Crystal	Symmetry	Functional	Remark	Result	measured
Gd2TeS2	P-3m1	r2SCAN+rVV10	-	theoretical least direct gap 2.03 eV; theoretical band gap with spin-orbit coupling 1.76 eV	-
orthorhombic CH$_{7}$NO	Pbca	HSE06	-	theoretical least direct gap 6.90 eV; theoretical band gap with spin-orbit coupling 6.90 eV	-
monoclinic FeKO$_{8}$Se$_{2}$	C2/m	HSE06	-	theoretical least direct gap 3.86 eV	-
Rb2CaP2O6	R-3m	HSE06	-	theoretical least direct gap 7.18 eV; theoretical band gap with spin-orbit coupling 6.39 eV	-
trigonal Br$_{6}$PbRbTm	P312	HSE06	4f levels left out	theoretical least direct gap 4.96 eV	-
orthorhombic H$_{4}$KRbZn	Cmcm	r2SCAN	-	theoretical least direct gap 3.87 eV	-
2H-tungsten disulfide	P6$_{3}$/mmc	HSE06	-	theoretical least direct gap 2.30 eV; theoretical band gap with spin-orbit coupling 1.60 eV; theoretical least direct gap with spin-orbit coupling 2.01 eV	smallest direct gap = 2.0 eV (300 K, A exciton transition energy, exciton binding not added), band gap = 1.35 eV (indirect)
orthorhombic Ag$_{2}$RaSe$_{4}$Sn	I222	HSE06	-	theoretical least direct gap 1.29 eV; theoretical band gap with spin-orbit coupling 1.00 eV; theoretical least direct gap with spin-orbit coupling 1.29 eV	-
rhombohedral AcBr$_{6}$Li$_{2}$Rb	R-3	HSE06	-	theoretical least direct gap 5.78 eV; theoretical band gap with spin-orbit coupling 5.59 eV; theoretical least direct gap with spin-orbit coupling 5.59 eV	-
tetragonal AgF$_{6}$PdRh	P4$_{2}$nm	HSE06	-	theoretical least direct gap 1.99 eV	-
rhombohedral FrSe$_{2}$Y	R-3m	HSE06	-	theoretical least direct gap 3.00 eV; theoretical band gap with spin-orbit coupling 2.46 eV; theoretical least direct gap with spin-orbit coupling 2.84 eV	-
monoclinic C$_{5}$H$_{14}$N$_{2}$O$_{7}$Se$_{2}$V	P2$_{1}$	r2SCAN+rVV10	-	theoretical least direct gap 2.17 eV	-
trigonal AsCl$_{2}$Ir	P3m1	HSE06	-	theoretical least direct gap 3.22 eV; theoretical band gap with spin-orbit coupling 2.73 eV; theoretical least direct gap with spin-orbit coupling 2.87 eV	-
tetragonal Ba$_{2}$Se$_{3}$	I4$_{1}$md	HSE06	-	theoretical least direct gap 1.55 eV; theoretical band gap with spin-orbit coupling 1.54 eV	-
perovskite manganese titanate	-	HSE06	-	theoretical least direct gap 2.97 eV	-
orthorhombic Cl$_{5}$CsHf	Immm	HSE06	-	theoretical least direct gap 4.77 eV; theoretical band gap with spin-orbit coupling 4.49 eV; theoretical least direct gap with spin-orbit coupling 4.66 eV	-